HSE gives antisite carbon on the silicon sublattice complexed with fluorine replacing carbon (CSi–FC) in 4H-SiC (P6₃mc) (4H polytype, charge 0, spin 1/2, on the hexagonal site of Si and the quasi-cubic site of C, about Cs symmetry, nucleus: F with 1 Si at 1.62 Å, part of the defect, 2.4 Å from the atom with the most spin) an integrated spin magnetization in the atom's Voronoi volume of 0.015 electrons, a N_s↑ − N_s↓ in the atom's PAW sphere of 0.001 electrons and a p-orbital spin population in the atom's PAW sphere of 0.005 electrons.
r2SCAN on HSE06 geometries gives sulfur replacing oxygen complexed with fluorine in an interstitial position (S_O–Fᵢ) in monoclinic HfO₂ (charge 0, spin 1/2, on the O site with 3 Hf at a mean 2.08 Å, about C1 symmetry, nucleus: Hf with 6 O at 2.12 to 2.31 Å, 1 F at 2.24 Å and 1 S at 2.45 Å, 2.45 Å from the atom with the most spin) (remark: this charge is never the stable one) an integrated spin magnetization in the atom's Voronoi volume of 0.015 electrons.
PBEsol on HSE06 geometries predicts that Pt on Si's site in zinc-blende SiGe (F-43m) (an ordered alloy, charge +1, spin 1/2, about C3v symmetry, nucleus: Si with 4 Ge at 2.39 to 2.41 Å, 4.02 Å from the atom with the most spin, mean of 3 alike) (remark: sensitive to the k-mesh) has an integrated spin magnetization in the atom's Voronoi volume of 0.037 electrons.
r2SCAN on HSE06 geometries gives lanthanum replacing hafnium complexed with lanthanum replacing hafnium (LaHf–LaHf) in HfSiO₄ (I4₁/amd) (charge 0, spin 1, about C1 symmetry, nucleus: La with 8 O at 2.26 to 2.48 Å, part of the defect, 4.83 Å from the atom with the most spin) (remark: the defect's images may have set the spin's place) an integrated spin magnetization in the atom's Voronoi volume of 0.017 electrons.
PBEsol on HSE06 geometries gives fluorine replacing oxygen complexed with titanium replacing hafnium (FO–TiHf) in HfZrO₄ (Pc) (polar orthorhombic phase, Hf and Zr in alternate (001) planes, charge +2, spin 1/2, on the O site with 1 Hf and 2 Zr at a mean 2.11 Å, about C1 symmetry, nucleus: Hf with 7 O at 2.11 to 2.22 Å, 2.16 Å from the atom with the most spin) an integrated spin magnetization in the atom's Voronoi volume of -0.005 electrons.
DD-PBE0 on HSE06 geometries gives Au on Si's site next to S on Si's site in diamond cubic Si (Fd-3m) (charge 0, spin 1/2, about Cs symmetry, nucleus: Si with 3 Si at 2.32 to 2.36 Å and 1 Au at 2.38 Å, 2.38 Å from the atom with the most spin, mean of 2 alike) an integrated spin magnetization in the atom's Voronoi volume of 0.172 electrons.
r2SCAN on HSE06 geometries predicts that gold replacing gallium (AuGa) in GaP (charge +1, spin 3/2, about Td symmetry, nucleus: Ga with 4 P at 2.36 Å, 6.67 Å from the atom with the most spin, mean of 12 alike) (remark: the ground state is unsure) has an integrated spin magnetization in the atom's Voronoi volume of -0.001 electrons.
PBEsol on HSE06 geometries gives B on Si's site next to interstitial K in alpha-quartz SiO2 (P3221) (charge +1, spin 1/2, about C1 symmetry, nucleus: Si with 4 O at 1.60 to 1.62 Å, 3.78 Å from the atom with the most spin) an integrated spin magnetization in the atom's Voronoi volume of 0.001 electrons.
DD-PBE0 on HSE06 geometries predicts that antisite indium on the phosphorus sublattice (InP) in InP (charge -1, spin 1/2, about Cs symmetry, nucleus: In with 3 P at 2.58 Å and 1 In at 2.63 Å, 2.63 Å from the atom with the most spin) has an integrated spin magnetization in the atom's Voronoi volume of 0.005 electrons.
r2SCAN on HSE06 geometries predicts that Be on C's site next to Be on C's site in C (Fd-3m) (charge 0, spin 1, about C3v symmetry, nucleus: C with 4 C at 1.52 to 1.55 Å, 1.52 Å from the atom with the most spin, mean of 6 alike) has an integrated spin magnetization in the atom's Voronoi volume of 0.017 electrons.
r2SCAN on HSE06 geometries gives aluminum replacing titanium complexed with hydrogen in an interstitial position (Al_Ti–Hᵢ) in rutile (TiO₂) (charge -1, spin 1/2, about C1 symmetry, nucleus: Ti with 6 O at 1.97 to 2.04 Å, with the most spin) an integrated spin magnetization in the atom's Voronoi volume of 0.495 electrons.
DD-PBE0 on HSE06 geometries predicts that La on Zr's site next to Ti on Zr's site in monoclinic ZrO2 (P21/c) (charge 0, spin 1/2, about C1 symmetry, nucleus: Ti with 6 O at 1.85 to 2.14 Å, part of the defect, 2.89 Å from the atom with the most spin) (remark: a lower, rearranged state exists) has an integrated spin magnetization in the atom's Voronoi volume of -0.014 electrons.